Computed values

Calculations on a neutral copper-site vacancy in Zr4CuC2N (#166) (32-atom host supercell, chemical potentials taken from the elemental phases) with BEEF-vdW (remark: doubtful: it includes the strain energy of another functional's geometry) yield a formation enthalpy of 0.8 eV.
Calculations on a neutral gallium antisite on the iron site in YFe2Ga2C (#123) (24-atom host supercell, chemical potentials taken from the elemental phases) with r2SCAN (remark: doubtful: a missing or small moment may come from starting with too little spin, or none) yield a formation enthalpy of 2.1 eV.
With LDA, we obtain for a neutral sulfur-site vacancy in Ga2SSe2 (#109) (30-atom host supercell, chemical potentials taken from the elemental phases) (remark: doubtful: it includes the strain energy of another functional's geometry) a formation enthalpy of 2.5 eV.
Calculations on a neutral Y-on-Mg antisite (next to 10 Mg, 1 Mn and 1 Y) in Mg14YMn (P-6m2) (32-atom cell, from the pure elements) with r2SCAN (remark: doubtful: it includes the strain energy of another functional's geometry) yield a formation enthalpy of 0.0 eV.
Calculations on a neutral gallium antisite on the selenium site (next to 1 Ga and 3 In) in ordered In1.5Ga1.5Se4 (#166) (28-atom host supercell, chemical potentials taken from the elemental phases) with MS-B86bl (remark: doubtful: it includes the strain energy of another functional's geometry) yield a formation enthalpy of 1.4 eV.
With PBEsol, we obtain for a neutral lanthanum-site vacancy in La2PdAgGe2 (#187) (24-atom host supercell, chemical potentials taken from the elemental phases) a formation enthalpy of 4.5 eV.
With LDA, we obtain for a neutral native phosphorus interstitial in In2Al2N3P (#6) (32-atom host supercell, chemical potentials taken from the elemental phases) (remark: doubtful: it includes the strain energy of another functional's geometry) a formation enthalpy of 2.2 eV.
Calculations on a neutral oxygen-site vacancy (site 2 of 2) in Cs4O5At (#79) (30-atom host supercell, chemical potentials taken from the elemental phases) with LDA (remark: doubtful: it includes the strain energy of another functional's geometry) yield a formation enthalpy of 0.3 eV.
Calculations on a neutral molybdenum-site vacancy in Ti3MoSi4 (#36) (32-atom host supercell, chemical potentials taken from the elemental phases) with PBEsol yield a formation enthalpy of 1.8 eV.
Calculations on a neutral tellurium-site vacancy (site 3 of 4) in ordered Mg0.125Cd0.875Te (#42) (32-atom host supercell, chemical potentials taken from the elemental phases) with r2SCAN yield a formation enthalpy of 2.9 eV.
Calculations on a neutral silver-site vacancy in Au3Ag (#194) (24-atom simulation cell, Ag-rich chemical potentials) with MACE-MPA-0 (machine-learned potential) yield a formation enthalpy of 0.7 eV.
With r²SCAN+SOC, we obtain for a neutral zirconium-site vacancy (13-fold site) in Zr2Nb (#129) (24-atom simulation cell, Nb-rich chemical potentials) (remark: doubtful: it includes the strain energy of another functional's geometry) a formation enthalpy of 2.8 eV.
With HSE06, we obtain for a neutral gallium-site vacancy (site 1 of 3) in Ga5Al2PAs6 (#119) (28-atom host supercell, chemical potentials taken from the elemental phases) (remark: doubtful: it includes the strain energy of another functional's geometry) a formation enthalpy of 4.3 eV.
With AM05, we obtain for a neutral silicon-site vacancy in La3RhIn3Si2 (#157) (27-atom host supercell, chemical potentials taken from the elemental phases) (remark: doubtful: it includes the strain energy of another functional's geometry) a formation enthalpy of 1.7 eV.
With r²SCAN+rVV10, we obtain for a neutral Te vacancy (site 1 of 2) in TaTe2H (R3m) (28-atom cell, from the pure elements) (remark: doubtful: it includes the strain energy of another functional's geometry) a formation enthalpy of 2.2 eV.
Calculations on a neutral iron-site vacancy in quadruple perovskite Fe4Cu3CdO12 (40-atom host supercell, chemical potentials taken from the elemental phases) with r²SCAN+rVV10 (remark: doubtful: it includes the strain energy of another functional's geometry) yield a formation enthalpy of 5.6 eV.
Calculations on a neutral zinc-site vacancy (site 1 of 4) in HgZn2SSe2 (#6) (24-atom host supercell, chemical potentials taken from the elemental phases) with TM (remark: doubtful: it includes the strain energy of another functional's geometry) yield a formation enthalpy of 2.8 eV.
With PBEsol, we obtain for a neutral platinum-site vacancy (12-fold site) in Pt4Si (#129) (40-atom simulation cell, Si-rich chemical potentials) a formation enthalpy of 0.7 eV.
Calculations on a neutral lanthanum-site vacancy in Sr2LaMn2O7 (#107) (48-atom host supercell, chemical potentials taken from the elemental phases) with WC (remark: doubtful: it includes the strain energy of another functional's geometry) yield a formation enthalpy of 7.9 eV.
Calculations on neutral hydrogen at an interstitial site in KAgRuF6 (#149) (27-atom host supercell, chemical potentials taken from the elemental phases) with r2SCAN yield a formation enthalpy of -0.1 eV.
With PET-OMat-S (machine-learned potential), we obtain for a neutral calcium-site vacancy (site 2 of 5) in SrCa11 (#123) (24-atom simulation cell, Sr-rich chemical potentials) a formation enthalpy of 1.0 eV.
With rMS-RPBEl, we obtain for a neutral gallium-site vacancy (8-fold site) in CaRhGa3 (#107) (25-atom host supercell, chemical potentials taken from the elemental phases) (remark: doubtful: it includes the strain energy of another functional's geometry) a formation enthalpy of 1.5 eV.
With HSE06, we obtain for a neutral fluorine-site vacancy (site 2 of 4) in GaF3 (#63) (24-atom simulation cell, Ga-rich chemical potentials) a formation enthalpy of 2.1 eV.
With r2SCAN, we obtain for a neutral indium-site vacancy (site 7 of 7) in ordered In0.875Ga0.125As0.625Sb0.375 (#6) (32-atom host supercell, chemical potentials taken from the elemental phases) a formation enthalpy of 2.9 eV.
With PBEsol, we obtain for neutral nitrogen at an interstitial site in NbRh5Si (#123) (28-atom host supercell, chemical potentials taken from the elemental phases) a formation enthalpy of 0.3 eV.
With GAM, we obtain for a neutral calcium-site vacancy in CaMn2NAs (#63) (30-atom host supercell, chemical potentials taken from the elemental phases) (remark: doubtful: it includes the strain energy of another functional's geometry) a formation enthalpy of 2.9 eV.
With BEEF-vdW, we obtain for a neutral Y vacancy (site 2 of 2) in Y2TeSe (R3m) (28-atom cell, from the pure elements) (remark: doubtful: it includes the strain energy of another functional's geometry) a formation enthalpy of 1.3 eV.
Calculations on a neutral tantalum-site vacancy in Sr3Ta2TiO9 (#164) (30-atom host supercell, chemical potentials taken from the elemental phases) with PBEsol yield a formation enthalpy of 5.6 eV.
With HSE06, we obtain for a neutral arsenic-site vacancy (site 1 of 3) in InGa6As3Sb4 (#44) (28-atom host supercell, chemical potentials taken from the elemental phases) a formation enthalpy of 3.1 eV.
With HSE06, we obtain for a neutral In-on-Y antisite in Y3In3ZrTe8 (R-3m) (30-atom cell, from the pure elements) (remark: doubtful: it includes the strain energy of another functional's geometry) a formation enthalpy of 3.6 eV.
With HSE06, we obtain for a neutral zinc-site vacancy (site 3 of 6) in Zn6S3SeTe2 (#8) (24-atom host supercell, chemical potentials taken from the elemental phases) (remark: doubtful: it includes the strain energy of another functional's geometry) a formation enthalpy of 3.8 eV.
Calculations on a neutral Sn-on-Sc antisite in Sc6Sn2O (P-3m1) (27-atom cell, from the pure elements) with PBEsol yield a formation enthalpy of 0.6 eV.